Simulation summary

Formula, Symmetry, Method, Remark, Energy of mixing from HfPt2 and TaPt2 in the I4/mmm structure [meV/atom]
HfTaPt4 intermetallic, "Cmmm, #65", MACE-MPA-0 (machine-learned potential), doubtful: the cell and its end members may not have kept one structure, -7.215